carbon, two-dimensional structure, 2L, θ = 0°, C-over-hollow registry / LDA / work function Φ: 4.52 eV
tantalum disulfide, two-dimensional structure / LDA / work function Φ: 5.32 eV